Compound  Symmetry  Theory  r2SCAN electronic dielectric constant  lab value
corundum-type In2O3  -  r2SCAN  4.47  In2O3 (Ia-3): electronic permittivity 4.5
CaI6MgRb2  Fm-3m  r2SCAN  3.39  -
O4Sb2Sr  C2  r2SCAN  4.12  -
BiBr6Cs3  I4/m  r2SCAN  3.04  -
H6K4Mg  R-3c  r2SCAN  2.78  -
AuKRbSb  Pmmn  r2SCAN  6.71  -
F2O5Si3  Ama2  r2SCAN  1.62  -
LiNaTe  P-62m  r2SCAN  4.89  -